Simulation summary

formula & symmetry & system & theory & result & experiment \\
\hline
tetragonal Sr$_3$FeTeO$_7$ & I4mm & - & CHGNet 0.3.0 (machine-learned potential) & lowest optical-branch frequency at the BZ center (negative for an imaginary mode) 49.24 cm-1 & - \\
tetragonal tin phosphide Sn$_2$P & I4$_1$/amd & - & PBE+D3(BJ) & lowest optical-branch frequency at the BZ center (negative for an imaginary mode) 55.77 cm-1 & - \\
monoclinic magnesium cadmium zinc sulfide Mg$_2$CdZnS$_4$ & Pm & lattice parameters set to Mg$_2$CdZnSe$_4$ values & DFT-PBE & lowest optical-branch frequency at the BZ center (negative for an imaginary mode) 60.55 cm-1; direction-averaged optical dielectric constant 5.030 & - \\
4H-Si & - & - & DFT-PBE & lowest optical-branch frequency at the BZ center (negative for an imaginary mode) 88.18 cm-1 & - \\
tetragonal ScBN$_2$ & P4/mmm & under an applied pressure of 6 GPa & SevenNet-0 (machine-learned potential) & lowest optical-branch frequency at the BZ center (negative for an imaginary mode) -894.7 cm-1 & - \\
BaSnO2S & P4/mmm & - & MACE-MPA-0 (machine-learned potential) & lowest optical-branch frequency at the BZ center (negative for an imaginary mode) -141.6 cm-1 & - \\
hexagonal intermetallic Au$_2$AlSn & P-6m2 & -2.25% uniaxial deformation along [0001], cell otherwise fixed & PET-OMat-S (machine-learned potential) & lowest optical-branch frequency at the BZ center (negative for an imaginary mode) 41.66 cm-1 & - \\
hexagonal InN & - & -1.5% uniaxial deformation along [0001], cell otherwise fixed & GFN1-xTB (tight binding) & lowest optical-branch frequency at the BZ center (negative for an imaginary mode) 66.59 cm-1 & - \\
rhombohedral CsLiTaNbO$_6$ & R3m & - & DFT-PBEsol & lowest optical-branch frequency at the BZ center (negative for an imaginary mode) 115.3 cm-1 & - \\
rhombohedral MoSTe & R3m & biaxial ε$_∥$ = -1.2%, (0001) plane & PBE+D3(BJ) & lowest optical-branch frequency at the BZ center (negative for an imaginary mode) 162.0 cm-1 & - \\
NiAs-type PtBi & P6$_3$/mmc & - & PET-OMat-S (machine-learned potential) & lowest optical-branch frequency at the BZ center (negative for an imaginary mode) 62.79 cm-1 & - \\
cubic Sr$_3$NCl$_3$ & Pm-3m & - & PET-OMat-S+D3(BJ) (machine-learned potential) & lowest optical-branch frequency at the BZ center (negative for an imaginary mode) -108.5 cm-1 & - \\
Zr2Mo5CrN8 & P2/m & - & PET-OMat-S (machine-learned potential) & lowest optical-branch frequency at the BZ center (negative for an imaginary mode) -164.5 cm-1 & - \\
hexagonal manganese platinum germanide MnPtGe & P6$_3$/mmc & - & PET-OMat-S (machine-learned potential) & lowest optical-branch frequency at the BZ center (negative for an imaginary mode) -57.02 cm-1 & - \\
cubic barium titanium oxide BaTiO$_3$ & Pm-3m & lattice parameters set to SrTiO$_3$ values & PET-OMat-S (machine-learned potential) & lowest optical-branch frequency at the BZ center (negative for an imaginary mode) -95.91 cm-1 & - \\
monoclinic hafnium chloride HfCl$_4$ & P2/c & - & PET-OMAD-S+D3(BJ) (machine-learned potential) & lowest optical-branch frequency at the BZ center (negative for an imaginary mode) 41.11 cm-1 & - \\
orthorhombic Ga$_4$Sb$_3$Bi & Pmm2 & - & MACE-MPA-0 (machine-learned potential) & lowest optical-branch frequency at the BZ center (negative for an imaginary mode) 43.69 cm-1 & - \\
Cr3GaO & Pm-3m & at 5 GPa & vdW-DF-cx & lowest optical-branch frequency at the BZ center (negative for an imaginary mode) -49.46 cm-1 & - \\
orthorhombic tridymite (SiO$_2$) & C222$_1$ & biaxial ε$_∥$ = +1.5%, (001) plane & DFT-PBEsol & lowest optical-branch frequency at the BZ center (negative for an imaginary mode) 39.91 cm-1; direction-averaged optical dielectric constant 2.181; mean long-wavelength refractive index 1.477 & unstrained SiO2 (amorphous): electronic permittivity = 2.13 (293 K, square of refractive index); unstrained SiO2 (α-quartz, P3121): refractive index = 1.5442 (at 589.2 nm) \\
orthorhombic scandium niobium hydride ScNbH$_2$ & Pmmm & +3.6% biaxial strain parallel to (100), zero out-of-plane strain & DFT-PBE & lowest optical-branch frequency at the BZ center (negative for an imaginary mode) 138.0 cm-1 & - \\
trigonal cadmium zinc selenide Cd$_3$ZnSe$_4$ & P3m1 & - & rev-vdW-DF2 & lowest optical-branch frequency at the BZ center (negative for an imaginary mode) -72.52 cm-1 & - \\
tetragonal WO$_3$ & P4/nmm & - & PET-OMAD-S (machine-learned potential) & lowest optical-branch frequency at the BZ center (negative for an imaginary mode) -103.9 cm-1 & - \\
HfZrO4 & P-4m2 & +3% uniaxial strain along [001], other dimensions held & DFT-PBE & lowest optical-branch frequency at the BZ center (negative for an imaginary mode) 27.92 cm-1; direction-averaged optical dielectric constant 5.187; mean long-wavelength refractive index 2.277; refractive index difference n$_e$ − n$_o$ -0.144 & - \\
AsSbSe3 & R3m & - & DFT (LDA) & lowest optical-branch frequency at the BZ center (negative for an imaginary mode) 61.42 cm-1 & - \\